Calculated properties

formula & space group & case & experimental value & theory & result \\
\hline
orthorhombic Gd2MnFeC4 & Pmm2 & double counting: following, kelvin: 600 & - & PBEsol+DMFT at 600 K & percentage of magnetic-ion-derived states at the poorer edge of the DMFT gap Eg, reported as 0 if Eg is zero or set by a wide band 0.0 % \\
MgAlSe2Br & P3m1 & - & - & HSE06 & calculated energy band gap 2.73 eV \\
rhombohedral Co3Fe2TiO8 & R-3m & - & - & r²SCAN & total magnetic moment per atom 0.07 μB per atom \\
NaAlS2 & I-42d & - & - & r2SCAN+rVV10 & calculated energy band gap 4.31 eV \\
tetragonal Sr2MgWO6 & - & - & optical gap = 3.6 eV (onset of absorption, approximate) & HSE06 & calculated direct band gap 4.50 eV \\
Sc2Ni2Si & Cmce & - & - & r²SCAN & ρ 5.09 g/cc; decomposition energy (negative if stable) 9 meV atom⁻¹; cohesion energy 5.13 eV per atom; density of states at the Fermi energy 0.45 per eV per atom \\
Mg2TaVO6 & R3 & - & - & PBE & ρ 5.74 g/cc; decomposition energy (negative if stable) 45 meV atom⁻¹; cohesion energy 6.16 eV per atom \\
triclinic Cr4O3(AsO4)2 & P-1 & - & - & r2SCAN+U & mean atomic volume 10.7 Å3/atom \\
tetragonal CsRbAu2 & I41/amd & - & - & PBE & E_f -0.28 eV per atom \\
tetragonal Ba3Hg2Cd6Zn4 & I4/mmm & - & - & PBEsol & mean atomic volume 24.9 Å3/atom \\
MnReCl6 & C2 & - & - & r2SCAN+U & mean atomic volume 25.9 Å3/atom \\
trigonal TlCuRe2O8 & P-3m1 & - & - & HSE06 & calculated direct band gap 2.54 eV \\